crystal, case, theory, remark, result
elementary step *Mo(acac)2 → *Mo(acac) + *acac on the Mo(321) facet, acac: acetylacetonate, rev-vdW-DF2, this method missed its lab check; an earlier saddle may be higher, activation energy (Ea) relative to the adsorbed reactant state 0.38 eV
decomposition of adsorbed CHCCHCHC to adsorbed CCHCHC and adsorbed CH on the Ru(10-11) surface, -, r²SCAN+rVV10//rev-vdW-DF2, the same calculation in rev-vdW-DF2 missed its lab check, activation energy (Ea) relative to the adsorbed reactant state 0.56 eV
decomposition of adsorbed CH2NH to adsorbed CH2 and adsorbed NH on the Ir(111) surface, -, optB88-vdW//rev-vdW-DF2, the same calculation in rev-vdW-DF2 missed its lab check, activation energy (Ea) relative to the adsorbed reactant state 1.40 eV; energy of the activated complex relative to the reactant in the gas phase -0.41 eV
the reaction Rh(C2H4)2(Cp)* → Rh(cyclo[CCHCHCHCH])(C2H4)2* + H* on Rh(111) precovered with 1.9 (Cp) per nm², 1.57 nm² cell, r²SCAN+rVV10//rev-vdW-DF2, the same calculation in rev-vdW-DF2 missed its lab check on clean surfaces' barriers; the slab's lower magnetic state isn't used, activation energy (Ea) relative to the adsorbed reactant state 0.38 eV; difference in gas-referenced transition-state energy between the covered and clean surfaces (covered − clean) 0.26 eV
reaction TaN* → Ta* + N* on N-terminated ε-TaN(10-11), -, optB88-vdW//rev-vdW-DF2, "the same calculation in rev-vdW-DF2 missed its lab check; the barrier may be far too high, as the path may not begin at the reactant's lowest pose", activation energy (Ea) relative to the adsorbed reactant state 1.69 eV
elementary step CH3N(CH2)CH2CH2N(CH3)CH3* → CH3N(CH)CH2CH2N(CH3)CH3* + H* at the Al/Ni-terminated (110) surface of NiAl, -, RPBE//rev-vdW-DF2, -, activation energy (Ea) relative to the adsorbed reactant state 0.88 eV
the reaction CH* → C* + H* on Si-terminated hexagonal MoSi2(10-11), -, rev-vdW-DF2, this method missed its lab check, activation energy (Ea) relative to the adsorbed reactant state 1.59 eV